Computed values

Task: estimate the AM05 result for orthorhombic Ag-Cu-Al compound Ag₃CuAl₄ (Pmmm, no. 47).
Answer: density of states within about 0.2 eV of the Fermi level 0.354 states/eV per atom

Task: estimate the GGA-PBEsol result for tetragonal BaCuCrAs₂ (barium copper chromium arsenide) (I4̄m2, no. 119) (120° spin-spiral state).
Answer: density of states within about 0.4 eV of the Fermi level 0.763 states/eV per atom, largest spin moment on one atom 2.256 μB and energy relative to the parallel start 230.0 meV per Cr atom